## diamond cubic Si in Fd-3m, (111) surface, 18.9 Å film, hydrogen-capped
AM05 results
remark: doubtful: it includes the strain energy of another functional's geometry
excess energy per unit surface area vs. the bulk and free H2 molecules: 0.136 J m⁻²

## SnSi2Ge3(010) slab in No. 44, 18.2 Å film, hydrogen-capped
LAK results
remark: doubtful: it includes the strain energy of another functional's geometry
excess energy per unit surface area vs. the bulk and free H2 molecules: 0.151 J m⁻²

## SnGe2C3(010) slab in No. 44, 20.0 Å film, hydrogen-capped
DFT (r2SCAN) results
excess energy per unit surface area vs. the bulk and free H2 molecules: -0.261 J m⁻²

## Sn2GeSi in R3m, (11-20) surface, 6.5 Å film, hydrogen-capped
DFT (PBE) results
excess energy per unit surface area vs. the bulk and free H2 molecules: 0.341 J m⁻²

## diamond-cubic Ge in Fd-3m, (111) surface, 6.5 Å film, hydrogen-capped
PET-OMat-S (machine-learned potential) results
excess energy per unit surface area vs. the bulk and free H2 molecules: 0.213 J m⁻²

## alpha-elemental tin(311) slab, 10.0 Å film, hydrogen-capped
PET-MAD-S 1.6 (machine-learned potential) results
excess energy per unit surface area vs. the bulk and free H2 molecules: 0.710 J m⁻²

## zinc blende Si0.5Ge0.5(110) slab in No. 216, 5.9 Å film, hydrogen-capped
r2SCAN+rVV10 results
remark: doubtful: it includes the strain energy of another functional's geometry
excess energy per unit surface area vs. the bulk and free H2 molecules: 0.338 J m⁻²

## SnSiGe2 in C2/m, (001) surface, 14.2 Å film, hydrogen-capped
DFT (PBE) results
excess energy per unit surface area vs. the bulk and free H2 molecules: 0.504 J m⁻²